First-principles data

(0001) face of ruthenium with 25% of its hcp hollows filled by oxygen in a 2×2 superstructure, Si atom (in Br2Si; bonded to 2 Br, and to O and Ru of the surface) of reacted SiBr4 (split into Br2Si (on O and Ru) and 2 × Br (on Ru)), 0.99 nm⁻² coverage
functional: PBEsol ΔSCF on r²SCAN+rVV10 geometries
remark: not checked against measurements; other products may be lower
Si 2p3/2 binding energy shift relative to Si bonded to 4 Br in gas-phase SiBr₄, with the work function of the adsorbate-free surface added: -3.70 eV

amorphous mixed oxide of indium, gallium and zinc in the atomic proportions 3:1:2, Zn atom (neighbours O at 1.94, 1.97 and 2.00 Å; H at 1.63 Å; nearest metal Zn at 2.83 Å; 1.63 Å from the defect) at interstitial H (charge -1; as H on metal; nearest metals Zn at 1.6 Å, In at 2.1 Å, Zn at 2.6 Å, Zn at 2.7 Å and Zn at 3.1 Å)
functional: r²SCAN ΔSCF
remark: not checked against measurements; a learned potential made the glass; usually not the lowest form at this charge; without the cell's charged background, about 0.2 eV higher per unit of positive charge
EB(Zn 2p) − ⟨EB(Zn 2p, defect-free film)⟩: -0.12 eV

CdS (cadmium(II) sulfide) (No. 186), 1/3[1-100](0001) slip, glide set, 3% tensile strain normal to the slip plane, including the work done against the constant normal stress
functional: DFT-r2SCAN
length of the slip vector, b: 2.404 Å

amorphous SiO₂ surface bearing 4.1 OH groups per nm², tricarbonyl(trimethylenemethane)ruthenium adsorbed on a full inhibitor layer of 1,2,4-triazole (bound by triazole + OH* → C2H2N3* + H2O; 3.4 per nm²), less one molecule per cell,, 1.45 nm² periodic slab model
functional: HSE06-D3(BJ)//r²SCAN+rVV10
remark: not checked against measurements; one patch of a glass that a learned potential made; the slab has a lower form
E_ads of the molecule (negative = bound): -0.70 eV